First-principles data

According to DFT-r2SCAN, an O atom (bonded to 1 In, 1 Ga and 1 Zn; to 1 In, 1 Ga and 2 Zn without the defect; 2.83 Å from the defect) at an O vacancy holding one H (charge +1; as H on metal; the missing O was bonded to 1 In and 2 Zn; nearest metals Zn at 1.5 Å, Zn at 1.6 Å, In at 2.5 Å, Ga at 2.9 Å and Zn at 3.4 Å) in InGaZnO₄ (amorphous, low density, 5.53 g/cm³) (remark: not checked against measurements; a learned potential made the glass; without the cell's charged background, about 0.2 eV higher per unit of positive charge; with the core hole its sign may differ) has an O 1s binding energy shift in the initial-state approximation, relative to the O mean in the pristine film of -0.44 eV and an initial-state chemical shift of the O 1s XPS binding energy from the same atom's defect-free value of -0.44 eV.